We ran r2SCAN on Nb3MoRu2 in P4/mmm and found that its bulk modulus B is 241 GPa. When B2 LaMg is calculated with HSE12+SOC, the bulk modulus B is 34 GPa. When Al<sub>5</sub>As<sub>2</sub>P<sub>3</sub> in C2, no. 5 is calculated with GFN1-xTB (tight binding), the bulk modulus B is 69 GPa. We ran rVV10 on Mo<sub>3</sub>Se<sub>8</sub>V in Pmm2, no. 25 and found that its bulk modulus B is 49 GPa. We ran MACE-MPA-0 (machine-learned potential) on CoNi<sub>2</sub>Pd<sub>6</sub>Sn<sub>3</sub> in C2/m, no. 12 and found that its bulk modulus B is 142 GPa. We ran SevenNet-0 (machine-learned potential) on Al<sub>2</sub>NiRu in P4/mmm, no. 123 and found that its bulk modulus B is 220 GPa. When C<sub>3</sub>PbTi<sub>4</sub> in R-3m, no. 166 is calculated with PET-OMAD-S (machine-learned potential), the bulk modulus B is 158 GPa. When CaCl<sub>6</sub>NaSb in P312, no. 149 is calculated with r2SCAN, the bulk modulus B is 21 GPa. When Ba3OS2 in P-3m1 (P3m1 order with 17% unlike pairs) is calculated with SevenNet-l3i5 (machine-learned potential), the bulk modulus B is 46 GPa. When MnMoP2 in P63/mmc is calculated with r2SCAN, the bulk modulus B is 150 GPa. We ran r2SCAN on Ta2Mn3Au in P63/mmc and found that its bulk modulus B is 259 GPa. When Au<sub>2</sub>CuGa in P4/mmm, no. 123 is calculated with PET-OMat-S (machine-learned potential), the bulk modulus B is 112 GPa.